Calculated properties

trigonal TlPt2S3 (No. 164) was studied in HSE06, where its calculated VBM–CBM gap equals 1.20 eV.
NaBaH3 (Imma) was studied in r²SCAN, where its shear modulus equals 12.5 GPa and its elastic modulus (E) equals 32 GPa.
rhombohedral copper manganite (No. 166) was studied in r²SCAN, where its max. atomic moment equals 3.72 Bohr magnetons, its volume magnetization μ_0M equals 0.40 T, its modulus of the electron spin polarization P(E_F) equals 8 % and its energy advantage of parallel spin alignment over the best alternative arrangement equals -28 meV per magnetic atom.
orthorhombic DyPtSi (No. 62) was studied in r²SCAN, where its enthalpy of formation equals -1.29 eV atom⁻¹.
KBaBiCl6 (Pc) was studied in r2SCAN+rVV10, where its magnetization M equals 0.00 μB/atom.
tetragonal Fe2NiPt (No. 123) was studied in r²SCAN, where its enthalpy of formation equals -0.25 eV atom⁻¹.
(PBr3)(POCl3) (P-1) was studied in r2SCAN+D4, where its volume per atom equals 28.9 A^3/atom.
CrTiO4 (P2/c) was studied in PBE, where its max. atomic moment equals 1.66 Bohr magnetons, its volume magnetization μ_0M equals 0.39 T, its modulus of the electron spin polarization P(E_F) equals 100 % and its energy advantage of parallel spin alignment over the best alternative arrangement equals 31 meV per magnetic atom.
hexagonal LaAuGe (No. 186) was studied in r²SCAN, where its enthalpy of formation equals -0.97 eV atom⁻¹.
WF3 (R-3) was studied in r2SCAN+U, where its enthalpy of formation equals -2.40 eV atom⁻¹.
Within HSE06, cubic LuNiP (No. 216) is found to have a calculated minimum direct energy gap of 1.58 eV.
Within PBEsol, layered perovskite Na2Eu2Ti3O10 is found to have a f-electron excitation energy to the unoccupied bands in the Hubbard-I approximation of 8.8 eV.